First-principles data

Within DFT (r2SCAN), Cd5Se2Te3 (R3m, No. 160) is found to have a formation energy per atom of -0.62 eV atom⁻¹.

Within PBE+U, Li2NiV3O8 (P31c, No. 159) is found to have a net magnetic moment μ of 0.00 μB per atom.

Within DFT-PBE, Mg3GeO4 (Cmmm, No. 65) is found to have a ρ of 4.056 g/cm3, a mean nearest-neighbour distance of 2.155 Å, a cell length a of 6.278 Å, a b lattice parameter of 8.823 Å, a unit-cell edge length c of 3.097 Å and a ⟨d⟩ from the Ge site to its 6 NNs of 2.308 Å.

AuTe2I (Pmma) (+1.5% uniaxial strain along [001], other dimensions held) was studied in DFT (r2SCAN), where its mean nearest-neighbour distance equals 2.897 Å, its shortest Au–X distance (X in the first shell) equals 2.717 Å and its longest Au bond length in the first coordination shell equals 2.717 Å.

Sr3Hf2SnO9 (P-3m1) (+1.6% biaxial strain in the (0001) plane, other dimensions held) was studied in DFT-PBEsol, where its electron band mass equals 0.37 m₀.

An ultrathin sheet of AlOCl was studied in DFT-PBEsol, where its E_vac − E_CBM equals 1.95 eV.

Within DFT-PBEsol, Ga7AlSb8 (Pmm2, No. 25) (-0.8% equibiaxial strain in (001)) is found to have an energy difference ΔE with respect to the unstrained lattice of 1.069 meV/atom and a mean in-plane stress (negative in compression) of -0.694 GPa.

Within GFN1-xTB (tight binding), GaAl5P6 (Cm, No. 8) (-2.4% uniaxial deformation along [010]) is found to have a mean atomic volume of 21.3 Å³/atom.

Within DFT-PBE, LaLuAl2O6 (I-42m, No. 121) (+2.4% uniaxial deformation along [001]) is found to have a theoretical bandgap energy of 3.69 eV.

MoSSe (P-6m2) (+1% uniaxial strain along [11-20]) was studied in DFT (LDA), where its electron band mass equals 0.62 m₀.

Within PW91, CdAs2 (I4_122, No. 98) (+3% biaxial strain in (001), no Poisson relaxation) is found to have a frequency of the lowest Γ-point optical mode (negative values denote imaginary frequencies) of 50.08 cm⁻¹.

Within rSCAN, rock-salt VN is found to have a DOS near EF (about ±0.2 eV) of 0.811 states/eV per atom and an average Fermi velocity of 4.400 10⁵ m/s.

β-TeO3 (under +3.38% shear between [0001] and [11-20]) was studied in DFT-PBE, where its energy difference ΔE with respect to the unstrained lattice equals 5.886 meV/atom and its shear stress τ equals 4.396 GPa.

Sn2Ge5Si5 (P1, No. 1) (under +2.25% shear between [010] and [001]) was studied in DFT-PBEsol (remark: doubtful: it relaxed to a cell whose proportions differ from the given one's by over 8%), where its energy difference ΔE with respect to the unstrained lattice equals 1.260 meV/atom and its shear stress τ equals 0.765 GPa.

Within DFT (r2SCAN), Ca6MnN5 (P6_3/mcm, No. 193) (spin-polarized, FM) is found to have a largest atomic spin magnetic moment of 1.888 μ_B.

Within SCAN, cubic KNbO3 is found to have a theoretical bandgap energy of 1.86 eV.

Within r2SCAN+SOC, YInF6 (P4/mmm) (+1.5% biaxial strain in the (110) plane, other dimensions held) (remark: doubtful) is found to have a reciprocal of the direction-averaged inverse hole effective mass of 3.666 m₀.

CdHgTe2 (P3m1, No. 156) (at 1 GPa) was studied in DFT-PBEsol, where its cell length a equals 4.560 Å, its unit-cell edge length c equals 7.479 Å, its ρ equals 7.006 g/cm3, its mean nearest-neighbour distance equals 2.795 Å, its shortest Hg–X distance (X in the first shell) equals 2.798 Å and its longest Hg bond length in the first coordination shell equals 2.804 Å.

In4SeS3 (P3m1, No. 156) was studied in PBE+D3(BJ), where its mean atomic volume equals 27.1 Å³/atom.

Within HSE06@PBE, PdBrCl (Cc) is found to have a theoretical bandgap energy of 1.96 eV.

Ba3AlAs3 (Cmce) was studied in PBE+D3(BJ), where its reciprocal of the direction-averaged inverse hole effective mass equals 0.745 m₀.

Ni4GeSi3 (Pm, No. 6) (-0.8% uniaxial deformation along [001]) was studied in DFT-PBE, where its DOS near EF (about ±0.2 eV) equals 0.291 states/eV per atom, its energy difference ΔE with respect to the unstrained lattice equals 0.258 meV/atom and its uniaxial tensile stress (negative in compression) equals -0.998 GPa.

luzonite-type InGa3As4 was studied in DFT (r2SCAN), where its electron band mass equals 0.03 m₀.

wurtzite ZnSe (P6_3mc, No. 186) was studied in DFT-PBEsol (remark: doubtful), where its average high-frequency dielectric constant equals 7.263. When ZnSe (zincblende, F-43m) is measured, the electronic permittivity is 6.1.

SnSi4Ge5 (I-4, No. 82) was studied in HSE06@PBE, where its theoretical minimum vertical band gap equals 1.758 eV.

CdTe (+1.2% uniaxial deformation along [110]) was studied in PBE0, where its theoretical minimum vertical band gap equals 1.921 eV. In experiments on unstrained CdTe (F-43m), the band gap is 1.45 eV (298 K).

ScInN2 (R-3m, No. 166) was studied in HSE03, where its theoretical bandgap energy equals 2.89 eV.

Zr2Ge2TeO (P4mm, No. 99) was studied in DFT (r2SCAN), where its mean atomic volume equals 18.7 Å³/atom.

corundum-type In2O3 (+2% equibiaxial strain in (11-20)) was studied in DFT-PBEsol, where its cell length a equals 5.576 Å, its unit-cell edge length c equals 14.84 Å, its ρ equals 7.063 g/cm3, its mean nearest-neighbour distance equals 2.137 Å, its shortest In–X distance (X in the first shell) equals 2.131 Å and its longest In bond length in the first coordination shell equals 2.296 Å. When unstrained In2O3 (corundum type, R-3c) is measured, a = 5.49, c = 14.52 Å. When unstrained In2O3 (rhombohedral, R-3c) is measured, the density is 7.31 g/cm³ (calculated from the unit cell).

Co2Pt2SiGe (Pm) was studied in PET-OMat-S (machine-learned potential), where its bulk modulus B0 equals 184 GPa.

Within SevenNet-l3i5 (machine-learned potential), Cu2FeSnS4 (Fmm2, No. 42) (+1.5% equibiaxial strain in (001)) is found to have an energy difference ΔE with respect to the unstrained lattice of 1.812 meV/atom and a mean in-plane stress (negative in compression) of 0.955 GPa.

Mg3ZnO4 (Pm-3m, No. 221) ([110] axis strained by +1%, remaining dimensions unchanged) was studied in DFT-PBE, where its mean nearest-neighbour distance equals 2.136 Å, its shortest Zn–X distance (X in the first shell) equals 2.136 Å and its longest Zn bond length in the first coordination shell equals 2.147 Å.